Simulation summary

L11 CuNi(11-20) surface in No. 166, 6.2 Å slab by BLYP → magnetic moment per atom 0.21 μB/atom
C5GeSi4Sn2 in No. 156 by DFT (PBE) → density of states within about 0.4 eV of the Fermi energy 0.118 states/eV per atom
Cd5S2Se2Te in I-4m2, neutral Cd vacancy (next to 4 S), 30-atom cell, from the pure elements by DFT (PBEsol) → E_form 3.72 eV
O6SbSr2V in No. 38 by LDA+U → magnetic moment per atom 0.08 μB/atom
Cs5RbCl6 in P-3m1 by HSE06 hybrid DFT → calculated width of the largest electronic gap close to EF 6.308 eV, calculated occupied-unoccupied gap 6.308 eV
AlAs, film with its surfaces parallel to the (110) planes, thickness ≈ 10 Å, P substituted for the outermost As by DFT (PBE) → average nearest-neighbor distance 2.413 Å, thickness between the outermost atoms 8.239 Å, substituent–host nearest-neighbor distance in the film 2.372 Å
AlGaInP3(010) surface in No. 8, 4.0 Å slab by PBE0@PBE → calculated bandgap energy 3.53 eV
tetragonal FeTe, atomically thin sheet, 4-layer stack by r2SCAN meta-GGA → magnetic moment per atom 1.22 μB/atom